monoclinic La2 O6 Pt1 Zn1 [P2₁/c], gap: HSE06, wavelength: 589, thickness: 500
functional: r2SCAN with independent particles and HSE06's gap, at long wavelengths
zero-frequency IPA refractive index n(0): 2.29
zero-frequency birefringence at the independent-particle level: 0.025

rock-salt ScBi [Fm-3m]
functional: r²SCAN
E_form: -0.8 eV atom⁻¹

tetragonal Ba1 Ge1 Mg1 [P4/nmm]
functional: r2SCAN+rVV10
elastic shear modulus: 25 GPa
Young's modulus: 62 GPa

Pd2I5Br [C2]
functional: HSE
computed Eg^dir: 0.59 eV

rhombohedral Al1 Pt4 Si1 [R-3m]
functional: r²SCAN
net spin moment: 0.0 Bohr magnetons per atom

CoF3 [I41/a]
functional: r2SCAN+U
maximum on-site magnetic moment: 3.11 μB
magnetisation μ0M: 0.00 T
E(lowest non-FM order) − E(FM): -95 meV per magnetic atom
lab value: CoF3 (R-3c): ordered moment = 4.4 μB (for Co, 4.2 K)

orthorhombic Ge2 Li1 O6 Sc1 [Pmc2₁]
functional: r²SCAN
cell volume per atom: 9 Å³/atom

trigonal Au1 I2 Li1 [P3₂21]
functional: r2SCAN+rVV10
cell volume per atom: 32 Å³/atom

cubic Ni1 Os1 Si1 [F-43m]
functional: r²SCAN
E_form: -0.2 eV atom⁻¹

Ti6P2N [C2/m]
functional: r²SCAN
net spin moment: 0.0 Bohr magnetons per atom

NdBi2O4Cl [P4/mmm], temperature: 300
functional: Boltzmann equation in r2SCAN+rVV10
average κL at room temperature (BTE, r2SCAN): 7.25 W m-1 K-1
lowest principal lattice thermal conductivity at room temperature from the phonon Boltzmann equation with r2SCAN force constants: 1.58 W m-1 K-1
ratio of maximum to minimum directional lattice thermal conductivity at room temperature from the Boltzmann transport equation with the r2SCAN functional: 6.40
average phonon broadening relative to mode frequency at room temperature from the BTE with the r2SCAN functional: 2.6 %
fractional contribution of intermode tunnelling to κph at room temperature from the phonon Boltzmann equation in r2SCAN: 3 %

orthorhombic La2 Pt2 Sn1 [Cmmm]
functional: r²SCAN
cell volume per atom: 25 Å³/atom